Simulation summary

Within DD-RSH-CAM, tin on the antimony site (Sn_Sb) in Sb2Se3 (#12) (atomic position 4i: 0.11, 0, 0.45) is found to have a (−/+) charge transition level above the VBM of 0.14 eV and a (−/+) charge transition level below the CBM of 0.59 eV.

Within r²SCAN+rVV10 with HSE06 band edges, barium on the rubidium site (Ba_Rb) in Rb5LiO2Te (#123) (atomic position 4i: 0, 0.5, 0.26) (remark: further charges may be stable) is found to have a (0/+) charge transition level above the VBM of 1.85 eV and a donor ionization energy (0/+) of 0.10 eV.

Chromium on the silicon site (Cr_Si) in a-Hf16.67Si16.67O66.67 (⟨…⟩ over sites) was studied in HSE06 (remark: this method failed its lab check; a learned potential made the glass), where its (2−/−) charge transition level above the VBM equals 4.46 eV and its (2−/−) charge transition level below the CBM equals 1.48 eV.

A nitrogen–nitrogen defect pair (N_O–N_O) in rhombohedral perovskite LaAlO3 was studied in PBE0, where its (3+/4+) charge transition level above the VBM equals 1.48 eV, its (2+/3+) charge transition level above the VBM equals 2.11 eV, its (+/2+) charge transition level above the VBM equals 2.68 eV, its (0/+) charge transition level above the VBM equals 2.86 eV and its (2−/0) charge transition level above the VBM equals 2.97 eV.